Simulation summary

| compound | space group | case | theory | remark | result |
|---|---|---|---|---|---|
| uranium trisilicide (USi3) | Pm-3m, #221 | - | HSE06 | - | D(E) averaged from about 0.4 eV below to about 0.4 eV above EF 0.515 states/eV per atom |
| Sn2Ge9Si5 | Cm, #8 | Bi on the Ge site (site 2 of 9), 1 in 27 | LDA | - | D(E) averaged from about 0.4 eV below to about 0.4 eV above EF 0.158 states/eV per atom |
| CuPtNb | P-6m2, #187 | neutral vacant Nb site, 36-atom cell | HSE12s | - | D(E) averaged from about 0.4 eV below to about 0.4 eV above EF 0.540 states/eV per atom |
| W3TaSe6Te2 | P-6m2, #187 | - | r2SCAN+rVV10 | - | D(E) averaged from about 0.4 eV below to about 0.4 eV above EF 0.210 states/eV per atom |
| IrCoRh2Mn2Si2 | P-4m2, #115 | - | optPBE-vdW | - | D(E) averaged from about 0.4 eV below to about 0.4 eV above EF 0.521 states/eV per atom; spin polarisation of the electronic states near the Fermi level -1.13 %; largest local magnetic moment (spin contribution) 3.464 Bohr magnetons |
| Au4Sc | C2/m, #12 | - | r2SCAN+rVV10 | doubtful: the average over energy may be far from the value at the Fermi level itself, and can even change the other way | D(E) averaged from about 0.4 eV below to about 0.4 eV above EF 0.261 states/eV per atom |
| AuHf4GeN2 | P-6m2, #187 | neutral vacant Au site, 32-atom cell | HSE12 | - | D(E) averaged from about 0.4 eV below to about 0.4 eV above EF 0.312 states/eV per atom |
| Sc6GeTe3S2 | C2, #5 | - | PBEsol | - | D(E) averaged from about 0.4 eV below to about 0.4 eV above EF 0.476 states/eV per atom; polycrystalline shear modulus in the Voigt-Reuss-Hill approximation 45.04 GPa; modulus of elasticity (Hill average) 113.6 GPa; maximum zone-centre vibrational frequency of the computational cell 325.1 cm⁻¹; formation energy referenced to the C2/m phases of Sc6GeS5 and Sc6GeTe5 43.25 meV/atom; ν_VRH 0.261 |
| B2 RuV | - | - | LDA (VWN) | - | D(E) averaged from about 0.4 eV below to about 0.4 eV above EF 1.669 states/eV per atom |
| InAlB4N2Sb4 | Cm, #8 | - | PBEsol | doubtful: the average over energy may be far from the value at the Fermi level itself, and can even change the other way | D(E) averaged from about 0.4 eV below to about 0.4 eV above EF 0.118 states/eV per atom |
| CoIrV | P63/mmc, #194 | Pt on the Co site, 1 in 12 | HSE06 | - | D(E) averaged from about 0.4 eV below to about 0.4 eV above EF 0.476 states/eV per atom |
| PdAu14In | Amm2 | neutral Au vacancy (site 6 of 7), 32-atom cell | PBEsol | - | D(E) averaged from about 0.4 eV below to about 0.4 eV above EF 0.287 states/eV per atom |